Q: What does HISS give for a Ga dangling bond back-bonded to three N atoms near the interface of SiO2 on the polar faces of Al0.25Ga0.75N (0.6 Å into the Al0.25Ga0.75N from interface 1, the metal face, (0001), of Al0.25Ga0.75N against SiO2, total charge 0, reaction: among the atoms of Ga-H + H′2, a step that breaks Ga-H and H-H and forms Ga-O and H-H) (remark: one path at one site in one model; the H2 is bound to the site; not checked against measurements)?
A: The reactant-state energy measured from the neutral passivated site and a gas-phase H2 molecule at infinite separation is -0.38 eV.

Q: What does RPBE give for a Ga dangling bond (backed by three N) near the interface of HfO2 on GaN(0001) (0.7 Å into the GaN from interface 1, the Ga face, (0001), of GaN against HfO2, total charge 0, reaction: Ga-H + H′2 → Ga-H′ + HH′) (remark: one path at one site in one model; not checked against measurements)?
A: The reactant-state energy measured from the neutral passivated site and a gas-phase H2 molecule at infinite separation is 0.89 eV, the transition-state energy relative to the isolated neutral passivated site and gas-phase H2 is 2.39 eV and the final-state energy EFS measured from the neutral passivated site and gas-phase H2 at infinite separation is 0.89 eV.

Q: What does r²SCAN+rVV10 give for a two-Hf-backed O dangling-bond trap near the amorphous HfO2/single-layer MoS2 interface (1.2 Å into the amorphous HfO2 from interface 1, total charge 0, reaction: O-H + H′2 → O-H′ + HH′) (remark: one path at one site in one model; not checked against measurements)?
A: The reactant-state energy measured from the neutral passivated site and a gas-phase H2 molecule at infinite separation is -0.03 eV, the transition-state energy relative to the isolated neutral passivated site and gas-phase H2 is 1.11 eV and the final-state energy EFS measured from the neutral passivated site and gas-phase H2 at infinite separation is -0.03 eV.

Q: What does RPBE give for a Si dangling bond (backed by three Si) near the interface of HfO2 on Si(001) (0.7 Å into the Si from interface 2, the lower (001) face of Si against HfO2, total charge 0, reaction: Si-H + H′2 → Si-H′ + HH′) (remark: one path at one site in one model; the same calculation in HSE06 missed its lab check)?
A: The reactant-state energy measured from the neutral passivated site and a gas-phase H2 molecule at infinite separation is 0.38 eV, the transition-state energy relative to the isolated neutral passivated site and gas-phase H2 is 2.16 eV and the final-state energy EFS measured from the neutral passivated site and gas-phase H2 at infinite separation is 0.80 eV.